DFT results

tetragonal Zn$_{2}$GaPN$_{4}$ [#82] | r2SCAN+rVV10 | shear modulus: 110 GPa | Young's modulus: 279 GPa
BaSrTh2Sc4Pt2Ge2N2 [P4/nmm] | r2SCAN | shear modulus: 40 GPa | Young's modulus: 101 GPa
trigonal WRe$_{2}$N [#156] | r2SCAN | density: 18.94 g/cm³ | cohesive energy: 7.13 eV/atom | states at Fermi level: 0.441 per eV per atom
KTi3Sb4Te [P6/mmm] | r2SCAN+rVV10, with faces that a learned potential relaxed and DFT didn't | formation energy of a 5 nm particle, from slabs that a learned potential relaxed and DFT didn't: -0.400 eV per atom
tetragonal La$_{11}$Cr$_{4}$HfN$_{20}$ [#75] | r2SCAN | volume: 14.9 Å³/atom
orthorhombic BaSiO$_{3}$ | r2SCAN | volume: 16.1 Å³/atom
RbGaO2 [I-42d], Zn on Ga's site | the study of a defect (r2SCAN, against HSE06's band edges, with one trapped carrier's self-interaction removed) | dopant's formation energy in mid-gap: 0.43 eV
orthorhombic LaWN$_{3}$(110) [#33] | r2SCAN (remark: may be polar) | surface energy: 1.63 J/m2